We ran r²SCAN+rVV10 on the (100) surface of Ba2CrO3F in P4/nmm (3.9 Å film) and found that its magnetic moment per atom is 0.43 μB per atom. We ran DFT (PBEsol) on the MnFe8(110) surface in I4/mmm, #139 (11.8 Å thick film) and found that its magnetic moment per atom is 2.03 μB per atom. We ran DFT-LDA on USb in Fm-3m, #225 and found that its magnetic moment per atom is 1.24 μB per atom. When the CaNiO3(100) surface in I4/mcm, #140 (10.1 Å thick film) is calculated with HSE06 hybrid DFT, the magnetic moment per atom is 0.20 μB per atom. We ran HSE06 hybrid DFT on the MnPtCuAl(110) surface in F-43m, #216 (8.5 Å thick film) and found that its magnetic moment per atom is 1.13 μB per atom. When the MnCo3Ga4(110) surface in P4/mmm, #123 (5.9 Å thick film) is calculated with HSEsol (remark: doubtful), the magnetic moment per atom is 1.00 μB per atom. When Fe4Al3 in I4/mmm, #139 is calculated with DFT (PBEsol), the magnetic moment per atom is 1.07 μB per atom. When FeTa2O6 in C2/m, #12 is calculated with DFT (PBEsol), the magnetic moment per atom is 0.44 μB per atom. When the hexagonal CsVCl3(11-20) surface (7.2 Å thick film) is calculated with DFT (PBEsol) (remark: not the ground state), the magnetic moment per atom is 0.45 μB per atom. We ran r²SCAN+SOC on CaCrMoO6 in Cm and found that its magnetic moment per atom is 0.22 μB per atom. We ran r2SCAN meta-GGA on MnFePdNi in P3m1, #156 and found that its magnetic moment per atom is 1.90 μB per atom. When the RuNi8(100) surface in I4/mmm, #139 (11.2 Å thick film) is calculated with r2SCAN meta-GGA, the magnetic moment per atom is 0.88 μB per atom.